With r2SCAN+rVV10, we obtain for Sn$_2$Ag$_4$Te$_5$ in No. 166 a number of electrons in occupied 4d states per Ag atom of 9.9, an occupied Ag 4d band centre relative to E$_F$ of -4.28 eV, a number of electrons in occupied 5s states per Sn atom of 1.8, an occupied Sn 5s band centre relative to E$_F$ of -6.31 eV, a number of electrons in occupied 5p states per Sn atom of 2.0 and a number of electrons in occupied 5s states per Te atom of 1.8.